Simulation summary

Calculations on AlN(10-10) surface (5.4 Å film) with rSCAN (remark: doubtful: it includes the strain energy of another functional's geometry) yield a surface energy of 2.2 J/m2.
Calculations on Zr3WRu2Si3(010) surface (Amm2) (5.9 Å film) with PET-OMAD-S (machine-learned potential) yield a surface energy of 2.5 J/m2.